Simulation summary

According to optB88-vdW//rev-vdW-DF2, the reaction Rh(Me-amd)(CO)2* + O* → Rh(Me-amd)(CO)* + CO2* on Rh(111) (Me-amd: N,N'-dimethylacetamidinate) (remark: the same calculation in rev-vdW-DF2 missed its lab check; the saddle is only one stage's, and another may be higher; DFT didn't follow the whole path) has an E_act vs. separately adsorbed reactants of 1.55 eV.

According to r²SCAN+rVV10//rev-vdW-DF2, the surface reaction MoF* + H* → Mo* + HF* on the Si-terminated tetragonal MoSi2(112) surface (remark: the same calculation in rev-vdW-DF2 missed its lab check; the saddle is only one stage's, and another may be higher; DFT didn't follow the whole path; the top lies below the separated reactants or products) has an E_act vs. separately adsorbed reactants of 2.16 eV.

At the optB88-vdW//rev-vdW-DF2 level, cyclo[C(CC)CHCHCCHCH]* + O* → cyclo[C(CC)CCHCCHCH]* + OH* on Ru(10-11) (remark: the same calculation in rev-vdW-DF2 missed its lab check) shows an E_act vs. separately adsorbed reactants of 1.89 eV.

At the rev-vdW-DF2 level, the step in which adsorbed CH2CN and adsorbed O react to give adsorbed CHCN and adsorbed OH on Cu(111) (remark: this method missed its lab check) shows an E_act vs. separately adsorbed reactants of 0.79 eV.

According to RPBE//rev-vdW-DF2, the reaction of adsorbed NH with adsorbed O to give adsorbed OH and adsorbed N on the Si-terminated (10-12) surface of NbSi2 (remark: the surface itself rearranges) has an E_act vs. separately adsorbed reactants of 1.02 eV.

According to optB88-vdW//rev-vdW-DF2, the reaction Al(N(CH3)2)2* + RhCl(PF3)2* → Al(N(CH3)2)2Cl* + Rh(PF3)2* on Al/Rh-terminated RhAl(110) (remark: the same calculation in rev-vdW-DF2 missed its lab check; only an estimate, as no saddle converged; further bonds break past the saddle) has an E_act vs. separately adsorbed reactants of 1.23 eV.

According to r²SCAN+rVV10//rev-vdW-DF2, the step in which adsorbed Ir(CH2CHCH2) and adsorbed O react to give adsorbed Ir(CH2CHCH) and adsorbed OH on Ir(211) (remark: the same calculation in rev-vdW-DF2 missed its lab check) has an E_act vs. separately adsorbed reactants of 1.45 eV.

At the r²SCAN+rVV10//rev-vdW-DF2 level, the reaction CH3CH* + O* → CH3C* + OH* on Mo(110) (remark: the same calculation in rev-vdW-DF2 missed its lab check) shows an E_act vs. separately adsorbed reactants of 1.16 eV.